Calculated properties

Q: What does HISS give for a regular Si-Si bond near the interface of SiO2 on relaxed Si0.5Ge0.5(001) (0.7 Å into the Si0.5Ge0.5 from interface 2, at a site bonded to 1 Ge + 1 O + 2 Si, Fermi level at the VBM of Si0.5Ge0.5) (remark: one site in one model; not checked against measurements)?
A: The relative formation energy at q = 0, referenced to the neutral site as built is 0.00 eV.

Q: What does r2SCAN give for a regular arsenic-arsenic bond near the interface of Al$_2$O$_3$ with the arsenic-terminated (001) face of GaAs (1.5 Å into the GaAs from interface 2, the lower As-terminated (001) face of GaAs against Al2O3, at a site bonded to 1 Al + 1 As + 2 Ga, Fermi level at the VBM of GaAs) (remark: one site in one model; a lower state of another sort isn't counted; not checked against measurements)?
A: The relative formation energy at q = 0, referenced to the neutral site as built is 0.00 eV.